Relaxed structures from a DFT study of PtCoO2 (R-3m); delafossite structure, in tension along [10-10]

They can include metastable forms, forms that only their symmetry keeps from distorting, and reference structures, such as a clean host or a free molecule. Many lattices were held, and may come from another functional.

The crystal (PtCoO2), relaxed in r2SCAN with its tensile strain held at 1% and its other strains free:
{"group": "C2/m", "cell": {"a": 4.938, "b": 2.813, "c": 6.153, "beta": 105.59}, "sites": [["Co", "2d", 0, 0.5, 0.5], ["O", "4i", 0.1134, 0, 0.3372], ["Pt", "2a", 0, 0, 0]]}

The crystal (PtCoO2), relaxed in r2SCAN with its tensile strain held at 2.5% and its other strains free:
{"group": "C2/m", "cell": {"a": 5.012, "b": 2.799, "c": 6.15, "beta": 105.94}, "sites": [["Co", "2d", 0, 0.5, 0.5], ["O", "4i", 0.1149, 0, 0.3378], ["Pt", "2a", 0, 0, 0]]}

The crystal (PtCoO2), relaxed in r2SCAN with its tensile strain held at 5% and its other strains free:
{"group": "C2/m", "cell": {"a": 5.134, "b": 2.779, "c": 6.145, "beta": 106.47}, "sites": [["Co", "2d", 0, 0.5, 0.5], ["O", "4i", 0.1169, 0, 0.3386], ["Pt", "2a", 0, 0, 0]]}

The crystal (PtCoO2), relaxed in r2SCAN with its tensile strain held at 7.5% and its other strains free:
{"group": "C2/m", "cell": {"a": 5.256, "b": 2.764, "c": 6.137, "beta": 106.94}, "sites": [["Co", "2d", 0, 0.5, 0.5], ["O", "4i", 0.1185, 0, 0.3394], ["Pt", "2a", 0, 0, 0]]}

The crystal (PtCoO2), relaxed in r2SCAN with its tensile strain held at 10% and its other strains free:
{"group": "C2/m", "cell": {"a": 5.378, "b": 2.754, "c": 6.128, "beta": 107.33}, "sites": [["Co", "2d", 0, 0.5, 0.5], ["O", "4i", 0.1195, 0, 0.3403], ["Pt", "2a", 0, 0, 0]]}

The crystal (PtCoO2), relaxed in r2SCAN with its tensile strain held at 12.5% and its other strains free:
{"group": "C2/m", "cell": {"a": 5.5, "b": 2.743, "c": 6.119, "beta": 107.63}, "sites": [["Co", "2d", 0, 0.5, 0.5], ["O", "4i", 0.1201, 0, 0.3409], ["Pt", "2a", 0, 0, 0]]}

The crystal (PtCoO2), relaxed in r2SCAN with its tensile strain held at 15% and its other strains free:
{"group": "C2/m", "cell": {"a": 5.623, "b": 2.735, "c": 6.104, "beta": 107.79}, "sites": [["Co", "2d", 0, 0.5, 0.5], ["O", "4i", 0.1202, 0, 0.3416], ["Pt", "2a", 0, 0, 0]]}

The crystal (PtCoO2), relaxed in r2SCAN with its tensile strain held at 17.5% and its other strains free:
{"group": "C2/m", "cell": {"a": 5.745, "b": 2.727, "c": 6.087, "beta": 107.86}, "sites": [["Co", "2d", 0, 0.5, 0.5], ["O", "4i", 0.1195, 0, 0.3421], ["Pt", "2a", 0, 0, 0]]}

The crystal (PtCoO2), relaxed in r2SCAN with its tensile strain held at 22.5% and its other strains free:
{"group": "C2/m", "cell": {"a": 5.989, "b": 2.716, "c": 6.038, "beta": 107.43}, "sites": [["Co", "2d", 0, 0.5, 0.5], ["O", "4i", 0.1168, 0, 0.3429], ["Pt", "2a", 0, 0, 0]]}

The crystal (PtCoO2), relaxed in r2SCAN with its tensile strain held at 25% and its other strains free:
{"group": "C2/m", "cell": {"a": 6.112, "b": 2.712, "c": 6.003, "beta": 106.87}, "sites": [["Co", "2d", 0, 0.5, 0.5], ["O", "4i", 0.1151, 0, 0.3432], ["Pt", "2a", 0, 0, 0]]}

The crystal (PtCoO2), relaxed in r2SCAN with its tensile strain held at 20% and its other strains free:
{"group": "C2/m", "cell": {"a": 5.867, "b": 2.721, "c": 6.065, "beta": 107.71}, "sites": [["Co", "2d", 0, 0.5, 0.5], ["O", "4i", 0.1185, 0, 0.3425], ["Pt", "2a", 0, 0, 0]]}

The crystal (PtCoO2), relaxed in PBEsol with its tensile strain held at 1% and its other strains free:
{"group": "C2/m", "cell": {"a": 4.916, "b": 2.8, "c": 6.12, "beta": 105.61}, "sites": [["Co", "2d", 0, 0.5, 0.5], ["O", "4i", 0.1133, 0, 0.3371], ["Pt", "2a", 0, 0, 0]]}

The crystal (PtCoO2), relaxed in PBEsol with its tensile strain held at 2.5% and its other strains free:
{"group": "C2/m", "cell": {"a": 4.989, "b": 2.785, "c": 6.117, "beta": 105.99}, "sites": [["Co", "2d", 0, 0.5, 0.5], ["O", "4i", 0.1148, 0, 0.3377], ["Pt", "2a", 0, 0, 0]]}

The crystal (PtCoO2), relaxed in PBEsol with its tensile strain held at 5% and its other strains free:
{"group": "C2/m", "cell": {"a": 5.111, "b": 2.764, "c": 6.11, "beta": 106.53}, "sites": [["Co", "2d", 0, 0.5, 0.5], ["O", "4i", 0.117, 0, 0.3387], ["Pt", "2a", 0, 0, 0]]}

The crystal (PtCoO2), relaxed in PBEsol with its tensile strain held at 7.5% and its other strains free:
{"group": "C2/m", "cell": {"a": 5.233, "b": 2.749, "c": 6.099, "beta": 107.04}, "sites": [["Co", "2d", 0, 0.5, 0.5], ["O", "4i", 0.1184, 0, 0.3395], ["Pt", "2a", 0, 0, 0]]}

The crystal (PtCoO2), relaxed in PBEsol with its tensile strain held at 10% and its other strains free:
{"group": "C2/m", "cell": {"a": 5.355, "b": 2.737, "c": 6.087, "beta": 107.39}, "sites": [["Co", "2d", 0, 0.5, 0.5], ["O", "4i", 0.1194, 0, 0.3405], ["Pt", "2a", 0, 0, 0]]}

The crystal (PtCoO2), relaxed in PBEsol with its tensile strain held at 12.5% and its other strains free:
{"group": "C2/m", "cell": {"a": 5.476, "b": 2.728, "c": 6.072, "beta": 107.68}, "sites": [["Co", "2d", 0, 0.5, 0.5], ["O", "4i", 0.1197, 0, 0.3414], ["Pt", "2a", 0, 0, 0]]}

The crystal (PtCoO2), relaxed in PBEsol with its tensile strain held at 15% and its other strains free:
{"group": "C2/m", "cell": {"a": 5.598, "b": 2.716, "c": 6.053, "beta": 107.71}, "sites": [["Co", "2d", 0, 0.5, 0.5], ["O", "4i", 0.1197, 0, 0.342], ["Pt", "2a", 0, 0, 0]]}

The crystal (PtCoO2), relaxed in PBEsol with its tensile strain held at 20% and its other strains free:
{"group": "C2/m", "cell": {"a": 5.841, "b": 2.696, "c": 6.008, "beta": 107.33}, "sites": [["Co", "2d", 0, 0.5, 0.5], ["O", "4i", 0.1177, 0, 0.3424], ["Pt", "2a", 0, 0, 0]]}

The crystal (PtCoO2), relaxed in PBEsol with its tensile strain held at 22.5% and its other strains free:
{"group": "C2/m", "cell": {"a": 5.963, "b": 2.687, "c": 5.973, "beta": 106.8}, "sites": [["Co", "2d", 0, 0.5, 0.5], ["O", "4i", 0.1156, 0, 0.3425], ["Pt", "2a", 0, 0, 0]]}

The crystal (PtCoO2), relaxed in PBEsol with its tensile strain held at 17.5% and its other strains free:
{"group": "C2/m", "cell": {"a": 5.72, "b": 2.706, "c": 6.033, "beta": 107.61}, "sites": [["Co", "2d", 0, 0.5, 0.5], ["O", "4i", 0.119, 0, 0.3422], ["Pt", "2a", 0, 0, 0]]}

The crystal (PtCoO2), relaxed in RPBE with its tensile strain held at 1% and its other strains free:
{"group": "C2/m", "cell": {"a": 5.041, "b": 2.871, "c": 6.23, "beta": 105.7}, "sites": [["Co", "2d", 0, 0.5, 0.5], ["O", "4i", 0.1133, 0, 0.3372], ["Pt", "2a", 0, 0, 0]]}

The crystal (PtCoO2), relaxed in RPBE with its tensile strain held at 2.5% and its other strains free:
{"group": "C2/m", "cell": {"a": 5.115, "b": 2.858, "c": 6.226, "beta": 106.03}, "sites": [["Co", "2d", 0, 0.5, 0.5], ["O", "4i", 0.1145, 0, 0.3377], ["Pt", "2a", 0, 0, 0]]}

The crystal (PtCoO2), relaxed in RPBE with its tensile strain held at 5% and its other strains free:
{"group": "C2/m", "cell": {"a": 5.24, "b": 2.838, "c": 6.217, "beta": 106.5}, "sites": [["Co", "2d", 0, 0.5, 0.5], ["O", "4i", 0.1162, 0, 0.3385], ["Pt", "2a", 0, 0, 0]]}

The crystal (PtCoO2), relaxed in RPBE with its tensile strain held at 7.5% and its other strains free:
{"group": "C2/m", "cell": {"a": 5.365, "b": 2.823, "c": 6.205, "beta": 106.88}, "sites": [["Co", "2d", 0, 0.5, 0.5], ["O", "4i", 0.1173, 0, 0.3393], ["Pt", "2a", 0, 0, 0]]}

The crystal (PtCoO2), relaxed in RPBE with its tensile strain held at 10% and its other strains free:
{"group": "C2/m", "cell": {"a": 5.49, "b": 2.815, "c": 6.193, "beta": 107.19}, "sites": [["Co", "2d", 0, 0.5, 0.5], ["O", "4i", 0.1178, 0, 0.3401], ["Pt", "2a", 0, 0, 0]]}

The crystal (PtCoO2), relaxed in RPBE with its tensile strain held at 12.5% and its other strains free:
{"group": "C2/m", "cell": {"a": 5.615, "b": 2.806, "c": 6.179, "beta": 107.39}, "sites": [["Co", "2d", 0, 0.5, 0.5], ["O", "4i", 0.1176, 0, 0.3407], ["Pt", "2a", 0, 0, 0]]}

The crystal (PtCoO2), relaxed in RPBE with its tensile strain held at 15% and its other strains free:
{"group": "C2/m", "cell": {"a": 5.739, "b": 2.797, "c": 6.156, "beta": 107.31}, "sites": [["Co", "2d", 0, 0.5, 0.5], ["O", "4i", 0.1168, 0, 0.3414], ["Pt", "2a", 0, 0, 0]]}

The crystal (PtCoO2), relaxed in RPBE with its tensile strain held at 20% and its other strains free:
{"group": "C2/m", "cell": {"a": 5.989, "b": 2.778, "c": 6.104, "beta": 106.64}, "sites": [["Co", "2d", 0, 0.5, 0.5], ["O", "4i", 0.113, 0, 0.3414], ["Pt", "2a", 0, 0, 0]]}

The crystal (PtCoO2), relaxed in RPBE with its tensile strain held at 18.75% and its other strains free:
{"group": "C2/m", "cell": {"a": 5.926, "b": 2.783, "c": 6.118, "beta": 106.86}, "sites": [["Co", "2d", 0, 0.5, 0.5], ["O", "4i", 0.1142, 0, 0.3415], ["Pt", "2a", 0, 0, 0]]}

The crystal (PtCoO2), relaxed in RPBE with its tensile strain held at 17.5% and its other strains free:
{"group": "C2/m", "cell": {"a": 5.864, "b": 2.788, "c": 6.131, "beta": 107.02}, "sites": [["Co", "2d", 0, 0.5, 0.5], ["O", "4i", 0.1153, 0, 0.3415], ["Pt", "2a", 0, 0, 0]]}
